Simulation summary

| compound | case | functional | remark | result |
|---|---|---|---|---|
| HfF4(-111) | ligand transfer F* + Si(CH3)4 → CH3* + SiF(CH3)3, which hands CH3 to a top Hf atom (originally bonded to 6 F), 1.78 nm² cell | ωB97M-V//r2SCAN+rVV10 | not checked against measurements | E$_{ads}$ before reaction (negative = bound) -0.46 eV; energy of the separated products relative to the separated reactants 0.64 eV; energy of the adsorbed product state with respect to the separated reactants -0.01 eV; E$_{des}$(product) 0.65 eV |
| gaseous BH2N(C(CH3)(NCH3))(CH3) | at 10 Pa with 100 Pa N$_{2}$ as the bath gas | unimolecular rate theory on ωB97M-V//PBE0-D3(BJ) | this method missed its lab check on main-group rates; faster routes may be missing | log10 of the upper limit to the total single-step unimolecular decomposition rate in s⁻¹ at 100 °C -18.6; log10 of the upper limit to the total single-step unimolecular decomposition rate in s⁻¹ at 200 °C -10.7; log10 of the upper limit to the total single-step unimolecular decomposition rate in s⁻¹ at 300 °C -5.6; log10 of the upper limit to the total single-step unimolecular decomposition rate in s⁻¹ at 400 °C -2.0 |